A nanosheet of ordered Zr0.5Ti0.5PCl in #6 (3 ML) was studied in r²SCAN+rVV10 (remark: doubtful), where its IP equals 6.72 eV. ordered Sn0.5Ge0.5Se0.5Te0.5 (010) in #8 (8.4 Å slab) was studied in DFT (PBEsol), where its IP equals 4.53 eV. Within SCAN, a nanosheet of tungsten disulfide (WS2) is found to have an IP of 5.93 eV. Within DFT (PBE), a (001)-oriented surface of maslovite (PtBiTe) (6.8 Å slab) is found to have an IP of 4.53 eV.